Computed values

europium tin zinc telluride (Eu3SnZnTe5) (No. 160), -1.5% (0001) biaxial strain / PBEsol / lattice strain perpendicular to the (0001) planes 1.521 %
AlGa7Se5S3 (No. 156), +2.25% (0001) biaxial strain / HSE06+D3 / lattice strain perpendicular to the (0001) planes -1.715 %
scandium bismuth sulfide (ScBiS3) (No. 161), -2% (0001) biaxial strain / HSE06 / lattice strain perpendicular to the (0001) planes 2.053 %
W-Mo compound W4Mo3 (No. 166), -1.2% (0001) biaxial strain / r2SCAN / lattice strain perpendicular to the (0001) planes 1.119 %
In3Al2As2Sb3 (R3m), -1% biaxial strain in the (0001) plane / r2SCAN / lattice strain perpendicular to the (0001) planes 0.559 %
gold copper bromide (AuCuBr6) (No. 148), -1% (0001) biaxial strain / r2SCAN / lattice strain perpendicular to the (0001) planes 0.869 %
barium platinum copper antimonide (Ba2PtCuSb2) (No. 187), -1.5% (0001) biaxial strain / r2SCAN / lattice strain perpendicular to the (0001) planes 1.002 %
In2B4PSb5 (No. 156), -0.75% (0001) biaxial strain / r2SCAN+rVV10 / lattice strain perpendicular to the (0001) planes 2.217 %
Mg2SiO4 (No. 164), -0.8% (0001) biaxial strain / HSE06 / lattice strain perpendicular to the (0001) planes 0.293 %
hafnium titanium chromium carbide (HfTi3CrC5) (No. 160), -0.75% (0001) biaxial strain / r2SCAN / lattice strain perpendicular to the (0001) planes 0.475 %
LaB4C4 (No. 187), -1.2% (0001) biaxial strain / r2SCAN / lattice strain perpendicular to the (0001) planes 0.244 %
Y3Ni2MnAl3 (P-62m), -0.75% biaxial strain in the (0001) plane / PBEsol / lattice strain perpendicular to the (0001) planes 0.909 %
Mo2SSe3 (P3m1), -1.5% biaxial strain in the (0001) plane / r2SCAN+D3(BJ) / lattice strain perpendicular to the (0001) planes 0.678 %
LaF2I (No. 166), -3% (0001) biaxial strain / r2SCAN+D3(BJ) / lattice strain perpendicular to the (0001) planes 1.511 %
In2Ga2BAs5 (R3m), -4.5% biaxial strain in the (0001) plane / r2SCAN / lattice strain perpendicular to the (0001) planes 2.196 %
magnesium zinc oxide (MgZn2O3) (No. 164), -0.8% (0001) biaxial strain / HSE06 / lattice strain perpendicular to the (0001) planes 0.504 %